Calculations on a neutral Sr vacancy in SrZn3Ga2 (P6/mmm) (36-atom cell, from the pure elements) with vdW-DF3-opt1 (remark: doubtful: it includes the strain energy of another functional's geometry) yield an E_f of 2.36 eV.
With rev-vdW-DF2, we obtain for neutral V_In (next to 1 N) in In5NAs4 (I-4) (30-atom supercell, referenced to the pure elements) (remark: doubtful: it includes the strain energy of another functional's geometry) an E_f of 2.98 eV.
Calculations on neutral V_In (site 2 of 4) in ZnIn5Te8 (C2) (28-atom supercell, referenced to the pure elements) with r2SCAN+D3(BJ) (remark: doubtful: it includes the strain energy of another functional's geometry) yield an E_f of 0.66 eV.
Calculations on neutral Zr_Ru (next to 4 Hf and 4 Zr) in ordered Hf0.75Zr0.25Ru (Pmmm) (32-atom supercell, referenced to the pure elements) with hybrid DFT (HSE06) (remark: doubtful: it includes the strain energy of another functional's geometry) yield an E_f of 3.97 eV.